At the r2SCAN on HSE06 geometries level, Fe on Ga's site next to interstitial Li in wurtzite GaN (space group P63mc) (charge +1, spin 5/2, about Cs symmetry, nucleus: N with 3 Ga at 1.94 to 1.95 Å and 1 Fe at 1.96 Å, 1.96 Å from the atom with the most spin, mean of 2 alike) shows a ¹⁴N NQCC of -0.70 MHz and a site spin magnetisation (Voronoi-cell integration) of 0.190 electrons. According to r²SCAN, AlSb (F-43m) with S on 1.56% of the Sb sites (2.7×10²⁰ cm⁻³) (periodic array of neutral dopants, at the undoped r2SCAN+rVV10 lattice, no spin-orbit coupling) (remark: not checked against measurements; its carriers are neither clearly free nor bound) has a ΔE$_{VBM}$ (doped minus undoped, host cores aligned) of -0.022 eV, a spectral weight P$_{Km}$(k) of the valence band edge state of 97 % and a S contribution to the valence band maximum of 0.2 %.